Computed values

ordered Al0.25Ga0.75N [P-43m, #215] by GFN1-xTB (tight binding) => Vickers hardness H_V from an empirical formula 8.029 GPa, longitudinal wave velocity of the polycrystalline aggregate 5.955 km/s, isotropic aggregate V_S 3.344 km/s, Debye temperature derived from elastic moduli 474.2 K
ordered AlSb0.75As0.25 [P-43m, #215] by DFT (PBE) => Vickers hardness H_V from an empirical formula 4.851 GPa, longitudinal wave velocity of the polycrystalline aggregate 4.891 km/s, isotropic aggregate V_S 2.842 km/s, Debye temperature derived from elastic moduli 307.0 K
In2GaAl3N6 [P31m, #157] by r2SCAN meta-GGA => Vickers hardness H_V from an empirical formula 14.17 GPa, longitudinal wave velocity of the polycrystalline aggregate 7.622 km/s, isotropic aggregate V_S 4.220 km/s, Debye temperature derived from elastic moduli 608.1 K
Al5GaP3As3 [P31m, #157] by DFT (PBE) => Vickers hardness H_V from an empirical formula 6.393 GPa, longitudinal wave velocity of the polycrystalline aggregate 6.306 km/s, isotropic aggregate V_S 3.603 km/s, Debye temperature derived from elastic moduli 424.3 K
Al4As3P [P-43m] by DFT (PBEsol) => Vickers hardness H_V from an empirical formula 6.187 GPa, longitudinal wave velocity of the polycrystalline aggregate 6.206 km/s, isotropic aggregate V_S 3.477 km/s, Debye temperature derived from elastic moduli 409.5 K
Ge7C [P-43m, #215] by DFT (PBE) => Vickers hardness H_V from an empirical formula 7.395 GPa, longitudinal wave velocity of the polycrystalline aggregate 5.111 km/s, isotropic aggregate V_S 3.054 km/s, Debye temperature derived from elastic moduli 367.2 K
InGa2Al3P6 [P31m, #157] by DFT-LDA => Vickers hardness H_V from an empirical formula 7.113 GPa, longitudinal wave velocity of the polycrystalline aggregate 6.525 km/s, isotropic aggregate V_S 3.671 km/s, Debye temperature derived from elastic moduli 443.4 K
Al4SbAs3 [P-43m] by PET-OMat-S (machine-learned potential) => Vickers hardness H_V from an empirical formula 5.391 GPa, longitudinal wave velocity of the polycrystalline aggregate 5.403 km/s, isotropic aggregate V_S 3.085 km/s, Debye temperature derived from elastic moduli 348.4 K
Ga3Al2InN6 [P31m, #157] by DFT (PBEsol) => Vickers hardness H_V from an empirical formula 15.05 GPa, longitudinal wave velocity of the polycrystalline aggregate 7.580 km/s, isotropic aggregate V_S 4.259 km/s, Debye temperature derived from elastic moduli 622.7 K
InGaAl2Sb4 [I-42m, #121] by DFT (PBE) => Vickers hardness H_V from an empirical formula 4.053 GPa, longitudinal wave velocity of the polycrystalline aggregate 4.134 km/s, isotropic aggregate V_S 2.378 km/s, Debye temperature derived from elastic moduli 248.4 K
Sn2Si9Ge [Fmm2] by r2SCAN meta-GGA => Vickers hardness H_V from an empirical formula 6.520 GPa, longitudinal wave velocity of the polycrystalline aggregate 6.348 km/s, isotropic aggregate V_S 3.626 km/s, Debye temperature derived from elastic moduli 417.5 K
ordered AlAs0.25P0.75 [P-43m, #215] by DFT (PBE) => Vickers hardness H_V from an empirical formula 6.832 GPa, longitudinal wave velocity of the polycrystalline aggregate 7.225 km/s, isotropic aggregate V_S 4.121 km/s, Debye temperature derived from elastic moduli 490.5 K